Calculated properties

Compound & Space group & Case & Theory & Remark & Result & experiment \\
\hline
Pt2B & P63/mmc & (10-11) surface & r2SCAN meta-GGA & - & WF 5.28 eV & - \\
ScCrO3 & Pnma & - & r²SCAN+U & - & shear modulus G 107 GPa; elastic modulus 275 GPa & - \\
1T-Li2NiO2 & - & - & r²SCAN+U & - & D_calc 4.18 g/cc; formation energy with respect to competing phases 0 meV/atom & - \\
ScTaW2C4 & Pnma & - & r2SCAN meta-GGA & - & heat of formation -0.48 eV per atom & - \\
BiNb7Mo4O32 & P1 & - & HSE06 hybrid DFT & - & calculated energy band gap 2.64 eV & - \\
MgBe3Te4 & P-4m2 & - & r²SCAN+rVV10 & - & K_0 54 GPa & - \\
Ba3MoO6 & P1 & - & r2SCAN meta-GGA & - & heat of formation -2.82 eV per atom & - \\
OsIr3 & P63/mmc & (30-31)-oriented surface & r2SCAN meta-GGA & - & WF 5.43 eV & - \\
Ca2Al2SiO7 & Cc & - & r2SCAN meta-GGA & - & D_calc 2.97 g/cc; formation energy with respect to competing phases 70 meV/atom; energy of cohesion 6.24 eV per atom & Ca2Al2SiO7 (gehlenite, P-421m): density = 3.038 g/cm³ (298 K) \\
CuCr2O7 & C2/c & - & r²SCAN+U+rVV10 & - & largest atom-resolved magnetic moment 0.70 μB; μ_0M_s 0.08 T; energy gain of the FM state over the most stable alternative spin configuration 1 meV per magnetic atom & - \\
IrTe2 & Pa-3 & (201)-oriented surface & r²SCAN+rVV10 & - & surface energy σ 0.74 J/m^2 & - \\
VWNiPt3 & Pmmn & neutral nickel vacancy, Ni-rich conditions & r2SCAN meta-GGA & - & formation energy 2.21 eV & - \\
TaRh2 & Pnma & - & r2SCAN meta-GGA & - & shear modulus G 69 GPa; elastic modulus 191 GPa & - \\
Ni3Sn-type La3Al & P63/mmc & (11-20) surface & r2SCAN meta-GGA & - & WF 2.58 eV & - \\
ZrMnNi4 & F-43m & - & r2SCAN meta-GGA & - & shear modulus G 90 GPa; elastic modulus 232 GPa & - \\
MgGa2I8 & C2/m & (311)-oriented surface & r²SCAN+rVV10 & - & surface energy σ 0.14 J/m^2 & - \\
Lu4ZrN4 & C2/m & - & r2SCAN meta-GGA & - & K_0 161 GPa & - \\
Sc2PS & R-3m & - & r2SCAN meta-GGA & - & cell volume per atom 18.3 Å³/atom & - \\
Er6Cu2Al & Immm & - & r2SCAN meta-GGA & 4f moments left out & magnetization M 0.00 μB/atom & - \\
GeNb3N4 & P-3m1 & - & r2SCAN meta-GGA & - & K_0 239 GPa & - \\
alpha-IrSn4 & - & NM calculation & r2SCAN meta-GGA & - & D_calc 9.49 g/cc; energy of cohesion 4.20 eV per atom; DOS at E_F 0.252 per eV per atom & - \\
Co3TiTa2Te6 & P31m & - & r²SCAN+rVV10 & - & heat of formation -0.46 eV per atom & - \\
SrMgCl4 & I41/a & - & r2SCAN meta-GGA & - & heat of formation -2.48 eV per atom & - \\
HfTe2 & P-3c1 & - & r²SCAN+D4 & - & interlayer sliding barrier 0.18 meV Å⁻²; interlayer sliding barrier (at the harder gap if there are two) 0.18 meV Å⁻² & - \\